Simulation summary

ordered Cu2Si0.5Ge0.5 in Imma
functional: DFT-PBEsol
density of electronic states g(E) within roughly 0.4 eV on either side of the Fermi level: 0.327 states/eV per atom
Cu2Ge–Cu2Si mixing energy (P4/nmm endmembers as reference): 4.956 meV/atom

Ti5Al2C2N in R-3m, O(i)^{0}, supercell size: 40 atoms
functional: DFT-r2SCAN
density of electronic states g(E) within roughly 0.4 eV on either side of the Fermi level: 0.362 states/eV per atom

Co2FeSi in Fm-3m, Sn substituting for Fe, 12.5% Sn
functional: DFT-HSE06
density of electronic states g(E) within roughly 0.4 eV on either side of the Fermi level: 0.116 states/eV per atom
DOS spin polarization near E_F: 98.84 %
total spin magnetic moment of the cell: 44 μ_B
largest atomic spin magnetic moment: 3.320 μ_B

hcp Co in P6_3/mmc, Ge(Co), 1/36 substitution
functional: r²SCAN+rVV10
density of electronic states g(E) within roughly 0.4 eV on either side of the Fermi level: 0.819 states/eV per atom
DOS spin polarization near E_F: -65.94 %
largest atomic spin magnetic moment: 1.849 μ_B

2H-TaS2 in P6_3/mmc
functional: vdW-DF3-opt1
density of electronic states g(E) within roughly 0.4 eV on either side of the Fermi level: 0.649 states/eV per atom

Mg3Ag2Ga4Al2 in P-3m1, V(Mg)^{0} (13-fold site), supercell size: 44 atoms
functional: DFT-r2SCAN
density of electronic states g(E) within roughly 0.4 eV on either side of the Fermi level: 0.272 states/eV per atom

LaPt3Sb in I4mm
functional: DFT-HSE06
density of electronic states g(E) within roughly 0.4 eV on either side of the Fermi level: 0.412 states/eV per atom

La2Pd4AgSi3 in P-4m2, Al(Si) (4-fold site), 1/12 substitution
functional: DFT-HSE06
density of electronic states g(E) within roughly 0.4 eV on either side of the Fermi level: 0.456 states/eV per atom